Cu2InAlSeS3 (space group P1, No. 1)
functional: r2SCAN+rVV10+SOC
hole eff. mass (directional harmonic avg.): 0.541 m_e

In2Ga2STe2Se (space group Pm, No. 6)
functional: r2SCAN+D3(BJ)
hole eff. mass (directional harmonic avg.): 0.317 m_e
largest normal-mode wavenumber at the simulation cell's Brillouin-zone center: 285.6 cm⁻¹
mixing energy relative to In2Ga2SSe3 and In2Ga2STe3 in the Pm structure: -3.351 meV/atom

SrLa2ZrO6 (space group R3, No. 146)
functional: r2SCAN
hole eff. mass (directional harmonic avg.): 2.116 m_e
shear modulus (VRH average): 48.30 GPa
VRH Young's modulus: 126.4 GPa
elastic tensor component C11: 223.3 GPa
elastic tensor component C12: 119.5 GPa

KCa2Cd2As3 (space group R-3m, No. 166)
functional: r2SCAN
remark: doubtful: the gap is so narrow that the bands may be inverted
hole eff. mass (directional harmonic avg.): 0.064 m_e

Hf2SnSSe5 (space group P3m1)
functional: vdW-DF2
hole eff. mass (directional harmonic avg.): 0.328 m_e
shear modulus (VRH average): 16.08 GPa
VRH Young's modulus: 40.46 GPa
elastic tensor component C11: 98.48 GPa
elastic tensor component C12: 22.03 GPa

SrSnS2 (space group Cm, No. 8)
functional: r2SCAN
hole eff. mass (directional harmonic avg.): 0.156 m_e

LiGaSi (space group P63/mmc, No. 194)
functional: mBEEF
remark: doubtful: the gap is so narrow that the bands may be inverted
hole eff. mass (directional harmonic avg.): 0.283 m_e

Al3GaInN5 (space group Imm2)
functional: r2SCAN
remark: doubtful
hole eff. mass (directional harmonic avg.): 0.752 m_e

SrCa2O3 (space group P-3m1, No. 164)
functional: AM05
hole eff. mass (directional harmonic avg.): 0.840 m_e

In3Ga3Sb2As4 (space group Cm)
functional: HSE12
hole eff. mass (directional harmonic avg.): 0.112 m_e

NaLiZnGeSe4 (space group Pc, No. 7)
functional: optB88-vdW
remark: doubtful
hole eff. mass (directional harmonic avg.): 0.594 m_e

RbLiMgCl4 (space group I4mm)
functional: r2SCAN
hole eff. mass (directional harmonic avg.): 1.236 m_e

LiInS2 (space group I41/amd, No. 141)
functional: r2SCAN
remark: doubtful
hole eff. mass (directional harmonic avg.): 0.691 m_e

Sc4Se3SCl4 (space group Fmm2, No. 42)
functional: r2SCAN+D3(BJ)
remark: doubtful
hole eff. mass (directional harmonic avg.): 0.610 m_e

ScSeF (space group P63/mmc)
functional: TASK
hole eff. mass (directional harmonic avg.): 0.546 m_e

Mg2Ge2PSb3 (space group C2)
functional: optB86b-vdW
hole eff. mass (directional harmonic avg.): 0.107 m_e

Cd4BrCl7 (space group Pm, No. 6)
functional: MS1
remark: doubtful
hole eff. mass (directional harmonic avg.): 1.353 m_e

ZnSnF6 (space group P312)
functional: r2SCAN
remark: doubtful: two programs disagree under PBEsol
hole eff. mass (directional harmonic avg.): 2.947 m_e

LiZnH3 (space group R-3c, No. 167)
functional: r2SCAN
hole eff. mass (directional harmonic avg.): 2.243 m_e
largest normal-mode wavenumber at the simulation cell's Brillouin-zone center: 1701 cm⁻¹

ZrP2O6F2 (space group P-3m1)
functional: rVV10
remark: doubtful
hole eff. mass (directional harmonic avg.): 2.232 m_e

Ta3NbCo4Si4 (space group P-43m)
functional: PBEsol
hole eff. mass (directional harmonic avg.): 0.633 m_e
shear modulus (VRH average): 118.9 GPa
VRH Young's modulus: 301.6 GPa
largest normal-mode wavenumber at the simulation cell's Brillouin-zone center: 376.4 cm⁻¹
mixing energy relative to NbCoSi and TaCoSi in the F-43m structure: -0.234 meV/atom
ν (Hill average): 0.268

Cs2CaClI3 (space group Immm)
functional: r2SCAN-L
remark: doubtful
hole eff. mass (directional harmonic avg.): 1.653 m_e

KLiS (space group P4/nmm, No. 129)
functional: GLLB-SC
remark: doubtful
hole eff. mass (directional harmonic avg.): 1.354 m_e

Ba3P2O2S6 (space group P-3m1, No. 164)
functional: PBEsol
remark: doubtful
hole eff. mass (directional harmonic avg.): 0.701 m_e

Be2ZnCdSe4 (space group Pm)
functional: PBEsol
remark: doubtful
hole eff. mass (directional harmonic avg.): 0.666 m_e

YSc2InN4 (space group P4mm, No. 99)
functional: PBEsol
hole eff. mass (directional harmonic avg.): 0.389 m_e
shear modulus (VRH average): 119.3 GPa
VRH Young's modulus: 293.7 GPa
elastic tensor component C11: 368.1 GPa
elastic tensor component C12: 78.96 GPa

BeZnTeSe (space group Cc, No. 9)
functional: HLE16
hole eff. mass (directional harmonic avg.): 0.423 m_e

Ca4PSbBr2 (space group P2/m, No. 10)
functional: PBEsol
hole eff. mass (directional harmonic avg.): 0.460 m_e
shear modulus (VRH average): 18.67 GPa
VRH Young's modulus: 47.06 GPa
ν (Hill average): 0.260
v_L (polycrystal): 4.088 km s⁻¹

Ca2CdZnTe2Se2 (space group Pmm2, No. 25)
functional: PBEsol+D3(BJ)+SOC
remark: doubtful
hole eff. mass (directional harmonic avg.): 1.163 m_e

InGaAlN3 (space group P3m1, No. 156)
functional: r2SCAN
remark: doubtful
hole eff. mass (directional harmonic avg.): 0.462 m_e

FrNa3I4 (space group Cmmm)
functional: r2SCAN
remark: doubtful
hole eff. mass (directional harmonic avg.): 1.037 m_e

BaGe2F6 (space group Immm, No. 71)
functional: OFR2
hole eff. mass (directional harmonic avg.): 2.062 m_e